Simulation summary

| Formula | Case | Theory | Remark | Smallest bonded O–Zn distance [Å] | Longest O–Zn bond length [Å] |
|---|---|---|---|---|---|
| fluorinated wurtzite ZnO(10-10) with 11.9 F per nm² | surface O atom (bonded to 3 Zn; 2.7 Å below the adsorbate-free surface's top heavy atom) beside reacted GaMe3 (split into C2H6Ga (on F and O) and CH3 (on Zn)), surface concentration Γ = 0.75 nm⁻² | r2SCAN+rVV10 | the surface is metastable, as it has a lower form; other products may be lower | 1.88 | 1.91 |